Computed values

We ran WC on Cu3Rh2Pt (P3m1, trigonal) and found that its theoretical energy gap is 0.00 eV.
When AgMn2TlTe4 (I-42m, tetragonal) is calculated with HISS, the theoretical energy gap is 1.72 eV.
We ran WC on Cs2CoCl5F (I4mm) and found that its theoretical energy gap is 0.00 eV.
We ran rev-vdW-DF2 on Ta2ZrMoP4 (Pmm2, orthorhombic) (using the Ta2NbMoP4 cell parameters) and found that its theoretical energy gap is 0.00 eV.
Measurements on unstrained Ta2O5 (phase not stated) find a band gap of 4.0 eV. When tantalum(V) oxide (Ta2O5) (Pmmn, orthorhombic) (+1.6% biaxial strain parallel to (100), zero out-of-plane strain) is calculated with r²SCAN+rVV10, the theoretical energy gap is 2.97 eV.
As measured, GaP0.5As0.5 (alloy, F-43m) has a band gap of 2.05 eV. We ran HSE06 on Ga2AsP (Cmmm) and found that its theoretical energy gap is 1.39 eV.
When CaInVF6 (P312, trigonal) (-0.75% [0001] uniaxial strain) is calculated with HSEsol, the theoretical energy gap is 3.19 eV.
When Cd2SnSiAs4 (I-42m) (+1.2% uniaxial strain along [100]) is calculated with r2SCAN, the theoretical energy gap is 0.00 eV.
We ran SCAN on PdNiAs (P-62m, hexagonal) and found that its theoretical energy gap is 0.00 eV.
We ran HSE06 on Sc2InYN4 (P2/m, monoclinic) and found that its theoretical energy gap is 1.88 eV.
In experiments on unstrained Bi2S3 (Pnma), the band gap is 1.3 eV (298 K). We ran revTPSS on Bi2S3 (P21/m) (on the lattice of Bi2Se3) and found that its theoretical energy gap is 1.21 eV.
We ran WC on Ag3Ge (Pm-3m, cubic) and found that its theoretical energy gap is 0.00 eV.